DFT results

HfMn2O3 in P-62c, No. 190 / DFT-PBEsol / V/N: 11.0 Å³ per atom
Hf4InC2As in P-6m2 / PET-MAD-S 1.6 (machine-learned potential) / V/N: 16.6 Å³ per atom
Ruddlesden–Popper Sr3V2O7 in I4/mmm / PET-OMAD-S (machine-learned potential) / V/N: 12.1 Å³ per atom
Sr2Ag2In in C2/c, No. 15 / DFT-PBEsol / V/N: 27.3 Å³ per atom